Computed values

| Crystal | Space group | System | Method | Remark | Result |
|---|---|---|---|---|---|
| CoI₂ (cobalt iodide) | No. 164 | - | HSE06 | - | theoretical monolayer energy gap 2.69 eV |
| YNi₆Si₆ (yttrium nickel silicide) | No. 117 | (1 0 1) facet, outermost layer 2 Y, subsurface Ni₃Si₃ | r2SCAN | - | work function φ 3.74 eV |
| In₂SeS₂ (1 1 0) | No. 109 | outermost layer In, subsurface half a plane of S and Se | r²SCAN+rVV10 | - | change in distance of the outermost In atoms from the slab midplane on relaxation -0.51 Å |
| Hf3TiN4 | R-3m | - | r2SCAN | - | theoretical bandgap 0.00 eV |
| La₂CF₂ (011̄2) | No. 164 | outermost layer LaF, subsurface C | r2SCAN | - | surface energy γ 0.61 J/m^2 |
| HfTiO₄ (hafnium titanium oxide) | No. 2 | (0 0 1) facet, outermost layer O, subsurface O and Hf, from the bulk band edges | r2SCAN | - | valence band maximum below the vacuum level 8.02 eV |
| YGe₂ (yttrium germanide) | No. 65 | neutral Y-site vacancy, Wyckoff position 4i (0, 0.43, 0), Y-rich limit | r2SCAN | - | ΔE_f without atomic relaxation 4.55 eV |
| MgRhF6 | R-3 | (0001) surface, ending in half a plane of Mg over 3 F, from the bulk band edges | r2SCAN | - | EA 8.37 eV |
| kyanite (Al₂SiO₅) | - | Mg atom occupying an Al lattice site, 2i site at (0.45, 0.7, 0.7) | r²SCAN with HSE06 band edges | further charges may be stable | ZPL position for electron capture by a center of charge 0 6.21 eV; reorganization energy for electron capture by the q = 0 defect 1.46 eV; average vibrational quantum for electron capture by a centre of charge 0 86 meV; lower bound on the Huang–Rhys factor S for electron capture in charge state 0 17.1; configuration-coordinate crossing-point barrier for electron capture by the 0 charge state 3.85 eV; emission peak energy for radiative electron capture in charge state 0 4.74 eV |
| SrLa2O4 | Fd-3m | Sr on La's site, in the growth that favours it most | r²SCAN with HSE06 band edges | further charges may be stable | formation energy at the VBM for charge state +1 1.86 eV; formation energy at the VBM for charge state 0 1.32 eV; formation energy at the VBM for charge state -1 2.20 eV |
| Ba3In2P4 | C2/c | Er on In's site, in the growth that favours it most | r²SCAN+rVV10 with HSE06 band edges | - | formation energy for E_F in the middle of the band gap 0.77 eV |
| Mg2Sn2As3P | C2 | Sn vacancy | r²SCAN+rVV10 with HSE06 band edges | further charges may be stable | (2+/+) CTL above the VBM 0.16 eV; (2+/+) CTL below the CBM 1.32 eV; (+/0) CTL above the VBM 0.29 eV; (+/0) CTL below the CBM 1.20 eV |
| KNbS₂ (potassium niobium sulfide) | No. 194 | F atom occupying a S lattice site | HSE06 | - | (+/0) CTL above the VBM 0.39 eV; (+/0) CTL below the CBM 0.89 eV; (0/-) CTL above the VBM 0.97 eV; (0/-) CTL below the CBM 0.32 eV; (-/2-) CTL above the VBM 1.26 eV; (-/2-) CTL below the CBM 0.02 eV |
| DyOs2Si2 | I4/mmm | (103) surface, ending in Os over Si | r2SCAN | - | surface energy γ 2.01 J/m^2 |
| MoSe1.943O0.057 | R3m | random alloy | r²SCAN+rVV10 | - | ΔE_mix 10.5 meV per atom; regular-solution interaction parameter 0.568 eV per shared site; crystallographic density D_x 6.76 g/cm3; volume in excess of the Vegard's law prediction 0.8 % |
| chalcopyrite-type ZnGeP₂ | - | C atom occupying a P lattice site | HSE06 | - | (0/-) CTL above the VBM 0.03 eV; (0/-) CTL below the CBM 1.86 eV |
| BaSi₇P₁₀ | No. 1 | P self-interstitial | r²SCAN with HSE06 band edges | further charges may be stable | luminescence band width at 300 K for capture of an electron by the defect with charge +3 0.28 eV |
| C | Fd-3m | Ag migration by the interstitial mechanism, diamond-cubic, charge +1 | HSE06 | - | three-dimensional migration energy 3.83 eV |
| La₃ZnAlS₇ (lanthanum zinc aluminum sulfide) | No. 173 | (0001) facet, outermost layer Al, subsurface 3 S (out of 4 S) and Zn, from the bulk band edges | r2SCAN | - | valence band maximum below the vacuum level 6.28 eV |
| ScNi2Al | Fm-3m | (110) surface, ending in ScNi2Al over ScNi2Al | r2SCAN | - | work function φ 3.94 eV |
| InGaZnO₄ (indium gallium zinc oxide) | No. 10 | complex of an Al atom occupying a Zn lattice site and an Al atom occupying a Ga lattice site, long-range-ordered alloy | HSE06 | - | E_b for (Al_{Ga}–Al_{Zn})⁺ from Al_{Ga}⁰ + Al_{Zn}⁺ (positive = bound) 0.00 eV |
| BaGeSiS₄ | No. 11 | P atom occupying a Si lattice site | r²SCAN+rVV10 with HSE06 band edges | - | ZPL position for electron capture by a center of charge 0 2.00 eV; reorganization energy for electron capture by the q = 0 defect 0.94 eV; average vibrational quantum for electron capture by a centre of charge 0 25 meV; lower bound on the Huang–Rhys factor S for electron capture in charge state 0 37.5; configuration-coordinate crossing-point barrier for electron capture by the 0 charge state 0.30 eV; emission peak energy for radiative electron capture in charge state 0 1.07 eV |
| Cu₂GaBSe₄ (1 0 1) | No. 82 | outermost layer Se, subsurface Ga and, on the other side, outermost layer Cu, subsurface Se and Cu | r2SCAN | - | surface energy averaged over both terminations 0.50 J/m^2; mean direction-averaged surface stress (tensile positive) -0.3 N/m |
| FeNb3S6 | P6322 | (0001) surface, ending in half a plane of Fe over 3 S | r2SCAN | - | site-projected magnetic moment of the outermost Fe atoms 2.97 μB |